Relaxed structures from a DFT study of CH4 adsorbed on GaN(10-10), with one F on each top Ga and one H on each top N

They can include metastable forms and reference structures, such as a clean host or a free molecule. Learned potentials proposed many of the starting structures, and made any amorphous part.

A slab (CF12Ga48H16N48), relaxed in r2SCAN+rVV10 with the first 60 atoms held:
125
Lattice="10.8451 0 0 -4.9375 9.0948 0 0 0 29" pbc="T T F"
F 1.775 0.061 5
F 4.566 1.577 5.001
F 7.358 3.093 5.001
F -0.695 4.609 5
F 2.098 6.124 5
F 4.889 7.641 5
H 8.356 1.256 5.646
H 0.303 2.772 5.646
H 3.095 4.287 5.646
H 5.887 5.803 5.646
H -2.166 7.319 5.646
H 0.626 8.835 5.646
Ga 1.409 0.735 6.594
N 8.537 0.923 6.599
Ga 4.201 2.25 6.594
N 0.484 2.439 6.599
Ga 6.993 3.766 6.594
N 3.276 3.954 6.599
Ga -1.06 5.282 6.594
N 6.068 5.47 6.599
Ga 1.732 6.798 6.594
N -1.985 6.986 6.599
Ga 4.524 8.314 6.594
N 0.807 8.502 6.599
Ga 6.811 0.772 7.478
N 3.098 0.953 7.52
Ga -1.242 2.288 7.478
N 5.89 2.469 7.52
Ga 1.55 3.803 7.478
N -2.163 3.984 7.52
Ga 4.343 5.319 7.478
N 0.629 5.5 7.52
Ga -3.711 6.835 7.478
N 3.421 7.016 7.52
Ga -0.918 8.351 7.478
N -4.632 8.532 7.52
Ga 0 0 9.345
N 7.122 0.199 9.311
Ga 2.792 1.516 9.345
N -0.931 1.714 9.311
Ga 5.585 3.031 9.345
N 1.862 3.23 9.311
Ga -2.469 4.547 9.345
N 4.654 4.746 9.312
Ga 0.324 6.063 9.345
N -3.399 6.262 9.311
Ga 3.116 7.579 9.345
N -0.607 7.777 9.311
Ga 5.423 0 10.237
Ga 8.214 1.516 10.238
Ga 0.162 3.032 10.237
Ga 2.954 4.548 10.237
Ga 5.746 6.063 10.238
Ga -2.307 7.579 10.237
N 1.7 0.198 10.264
N 4.492 1.714 10.264
N 7.284 3.23 10.265
N -0.769 4.745 10.264
N 2.023 6.261 10.264
N 4.816 7.777 10.264
Ga 1.396 0.759 12.096
N 8.519 0.955 12.069
Ga 4.188 2.274 12.096
N 0.466 2.471 12.068
Ga 6.98 3.79 12.097
N 3.258 3.987 12.069
Ga -1.073 5.305 12.096
N 6.05 5.503 12.069
Ga 1.719 6.821 12.096
N -2.002 7.018 12.068
Ga 4.512 8.337 12.096
N 0.79 8.534 12.068
Ga 6.818 0.759 12.986
N 3.096 0.956 13.022
Ga -1.235 2.275 12.986
N 5.888 2.472 13.023
Ga 1.558 3.79 12.986
N -2.165 3.988 13.023
Ga 4.35 5.305 12.987
N 0.627 5.503 13.021
Ga -3.703 6.822 12.986
N 3.42 7.018 13.02
Ga -0.912 8.338 12.985
N -4.633 8.535 13.02
N 7.124 0.196 14.81
N -0.928 1.712 14.809
N 1.864 3.227 14.81
N 4.657 4.74 14.812
N -3.397 6.258 14.809
N -0.607 7.774 14.808
Ga -0.009 0.016 14.852
Ga 2.784 1.53 14.855
Ga 5.578 3.043 14.857
Ga -2.477 4.561 14.856
Ga 0.315 6.078 14.852
Ga 3.107 7.595 14.851
N 1.716 0.165 15.732
Ga 8.228 1.492 15.737
N 4.508 1.678 15.731
Ga 0.174 3.01 15.734
N 7.304 3.196 15.734
Ga 2.965 4.527 15.732
N -0.75 4.714 15.732
Ga 5.757 6.045 15.731
N 2.041 6.229 15.727
Ga -2.296 7.557 15.735
N 4.832 7.746 15.724
Ga 0.497 9.071 15.731
H 1.535 0.497 16.685
H 4.344 2.003 16.689
H 7.119 3.51 16.692
H -0.93 5.047 16.685
H 1.861 6.561 16.68
H 4.653 8.078 16.677
F 8.621 0.796 17.317
F 0.537 2.341 17.331
F 3.319 3.872 17.336
F 6.118 5.407 17.339
F -1.925 6.887 17.329
F 0.864 8.383 17.321
H 6.183 1.489 18.41
H 5.481 3.159 18.41
C 6.147 2.456 18.911
H 7.154 2.872 18.961
H 5.784 2.302 19.925

A slab (CF12Ga48H16N48), relaxed in r2SCAN+rVV10 with the first 60 atoms held:
125
Lattice="10.8451 0 0 -4.9375 9.0948 0 0 0 29" pbc="T T F"
F 1.775 0.061 5
F 4.566 1.577 5.001
F 7.358 3.093 5.001
F -0.695 4.609 5
F 2.098 6.124 5
F 4.889 7.641 5
H 8.356 1.256 5.646
H 0.303 2.772 5.646
H 3.095 4.287 5.646
H 5.887 5.803 5.646
H -2.166 7.319 5.646
H 0.626 8.835 5.646
Ga 1.409 0.735 6.594
N 8.537 0.923 6.599
Ga 4.201 2.25 6.594
N 0.484 2.439 6.599
Ga 6.993 3.766 6.594
N 3.276 3.954 6.599
Ga -1.06 5.282 6.594
N 6.068 5.47 6.599
Ga 1.732 6.798 6.594
N -1.985 6.986 6.599
Ga 4.524 8.314 6.594
N 0.807 8.502 6.599
Ga 6.811 0.772 7.478
N 3.098 0.953 7.52
Ga -1.242 2.288 7.478
N 5.89 2.469 7.52
Ga 1.55 3.803 7.478
N -2.163 3.984 7.52
Ga 4.343 5.319 7.478
N 0.629 5.5 7.52
Ga -3.711 6.835 7.478
N 3.421 7.016 7.52
Ga -0.918 8.351 7.478
N -4.632 8.532 7.52
Ga 0 0 9.345
N 7.122 0.199 9.311
Ga 2.792 1.516 9.345
N -0.931 1.714 9.311
Ga 5.585 3.031 9.345
N 1.862 3.23 9.311
Ga -2.469 4.547 9.345
N 4.654 4.746 9.312
Ga 0.324 6.063 9.345
N -3.399 6.262 9.311
Ga 3.116 7.579 9.345
N -0.607 7.777 9.311
Ga 5.423 0 10.237
Ga 8.214 1.516 10.238
Ga 0.162 3.032 10.237
Ga 2.954 4.548 10.237
Ga 5.746 6.063 10.238
Ga -2.307 7.579 10.237
N 1.7 0.198 10.264
N 4.492 1.714 10.264
N 7.284 3.23 10.265
N -0.769 4.745 10.264
N 2.023 6.261 10.264
N 4.816 7.777 10.264
Ga 1.396 0.758 12.095
N 8.519 0.955 12.069
Ga 4.188 2.275 12.096
N 0.466 2.471 12.068
Ga 6.98 3.79 12.097
N 3.258 3.987 12.068
Ga -1.073 5.306 12.096
N 6.05 5.503 12.069
Ga 1.719 6.822 12.096
N -2.003 7.018 12.068
Ga 4.511 8.337 12.096
N 0.789 8.534 12.068
Ga 6.818 0.759 12.986
N 3.097 0.956 13.02
Ga -1.235 2.275 12.986
N 5.888 2.472 13.023
Ga 1.558 3.791 12.985
N -2.165 3.988 13.023
Ga 4.349 5.306 12.986
N 0.627 5.504 13.022
Ga -3.703 6.821 12.987
N 3.419 7.019 13.02
Ga -0.911 8.337 12.986
N -4.633 8.534 13.02
N 7.123 0.196 14.809
N -0.929 1.711 14.81
N 1.864 3.228 14.808
N 4.655 4.742 14.809
N -3.397 6.255 14.812
N -0.606 7.774 14.81
Ga -0.009 0.016 14.851
Ga 2.784 1.532 14.852
Ga 5.577 3.046 14.856
Ga -2.475 4.559 14.857
Ga 0.316 6.078 14.855
Ga 3.107 7.595 14.852
N 1.717 0.166 15.727
Ga 8.227 1.492 15.737
N 4.509 1.681 15.731
Ga 0.175 3.009 15.731
N 7.302 3.195 15.734
Ga 2.966 4.526 15.734
N -0.748 4.712 15.731
Ga 5.755 6.044 15.73
N 2.042 6.23 15.731
Ga -2.296 7.558 15.732
N 4.833 7.746 15.724
Ga 0.496 9.073 15.734
H 1.537 0.498 16.68
H 4.327 2.013 16.684
H 7.14 3.522 16.692
H -0.931 5.028 16.689
H 1.862 6.562 16.685
H 4.652 8.078 16.677
F 8.597 0.783 17.316
F 0.552 2.326 17.321
F 3.326 3.85 17.329
F 6.093 5.394 17.338
F -1.939 6.904 17.336
F 0.86 8.404 17.33
H -1.494 3.206 18.421
H -2.52 4.699 18.41
H 7.655 3.134 18.947
C 8.549 3.757 18.911
H -1.987 3.977 19.931

A slab (CF12Ga48H16N48), relaxed in r2SCAN+rVV10 with the first 60 atoms held:
125
Lattice="10.8451 0 0 -4.9375 9.0948 0 0 0 29" pbc="T T F"
F 1.775 0.061 5
F 4.566 1.577 5.001
F 7.358 3.093 5.001
F -0.695 4.609 5
F 2.098 6.124 5
F 4.889 7.641 5
H 8.356 1.256 5.646
H 0.303 2.772 5.646
H 3.095 4.287 5.646
H 5.887 5.803 5.646
H -2.166 7.319 5.646
H 0.626 8.835 5.646
Ga 1.409 0.735 6.594
N 8.537 0.923 6.599
Ga 4.201 2.25 6.594
N 0.484 2.439 6.599
Ga 6.993 3.766 6.594
N 3.276 3.954 6.599
Ga -1.06 5.282 6.594
N 6.068 5.47 6.599
Ga 1.732 6.798 6.594
N -1.985 6.986 6.599
Ga 4.524 8.314 6.594
N 0.807 8.502 6.599
Ga 6.811 0.772 7.478
N 3.098 0.953 7.52
Ga -1.242 2.288 7.478
N 5.89 2.469 7.52
Ga 1.55 3.803 7.478
N -2.163 3.984 7.52
Ga 4.343 5.319 7.478
N 0.629 5.5 7.52
Ga -3.711 6.835 7.478
N 3.421 7.016 7.52
Ga -0.918 8.351 7.478
N -4.632 8.532 7.52
Ga 0 0 9.345
N 7.122 0.199 9.311
Ga 2.792 1.516 9.345
N -0.931 1.714 9.311
Ga 5.585 3.031 9.345
N 1.862 3.23 9.311
Ga -2.469 4.547 9.345
N 4.654 4.746 9.312
Ga 0.324 6.063 9.345
N -3.399 6.262 9.311
Ga 3.116 7.579 9.345
N -0.607 7.777 9.311
Ga 5.423 0 10.237
Ga 8.214 1.516 10.238
Ga 0.162 3.032 10.237
Ga 2.954 4.548 10.237
Ga 5.746 6.063 10.238
Ga -2.307 7.579 10.237
N 1.7 0.198 10.264
N 4.492 1.714 10.264
N 7.284 3.23 10.265
N -0.769 4.745 10.264
N 2.023 6.261 10.264
N 4.816 7.777 10.264
Ga 1.396 0.758 12.096
N 8.519 0.955 12.068
Ga 4.188 2.274 12.096
N 0.466 2.471 12.068
Ga 6.979 3.79 12.096
N 3.258 3.987 12.069
Ga -1.073 5.306 12.096
N 6.05 5.503 12.069
Ga 1.719 6.822 12.096
N -2.003 7.019 12.068
Ga 4.512 8.338 12.096
N 0.789 8.534 12.068
Ga 6.818 0.759 12.985
N 3.096 0.956 13.022
Ga -1.235 2.274 12.986
N 5.888 2.472 13.022
Ga 1.558 3.789 12.987
N -2.165 3.987 13.021
Ga 4.35 5.306 12.986
N 0.628 5.503 13.02
Ga -3.704 6.823 12.986
N 3.42 7.019 13.021
Ga -0.912 8.338 12.986
N -4.634 8.536 13.023
N 7.125 0.196 14.808
N -0.929 1.71 14.809
N 1.864 3.224 14.812
N 4.655 4.742 14.81
N -3.399 6.259 14.809
N -0.606 7.775 14.81
Ga -0.007 0.015 14.856
Ga 2.785 1.527 14.857
Ga 5.577 3.047 14.855
Ga -2.478 4.564 14.852
Ga 0.315 6.079 14.851
Ga 3.108 7.595 14.852
N 1.717 0.163 15.733
Ga 8.227 1.494 15.735
N 4.513 1.681 15.731
Ga 0.171 3.012 15.731
N 7.303 3.198 15.732
Ga 2.965 4.527 15.732
N -0.751 4.714 15.725
Ga 5.757 6.042 15.734
N 2.04 6.229 15.727
Ga -2.295 7.556 15.737
N 4.832 7.745 15.732
Ga 0.498 9.073 15.731
H 1.555 0.49 16.692
H 4.329 1.996 16.689
H 7.123 3.531 16.685
H -0.933 5.046 16.678
H 1.86 6.561 16.68
H 4.65 8.077 16.684
F 8.587 0.819 17.329
F 0.509 2.361 17.338
F 3.321 3.872 17.336
F 6.121 5.373 17.331
F -1.924 6.848 17.317
F 0.874 8.39 17.321
H 3.763 0.176 18.422
H 2.743 1.673 18.41
C 2.967 0.734 18.915
H 2.071 0.115 18.962
H 3.286 0.96 19.931
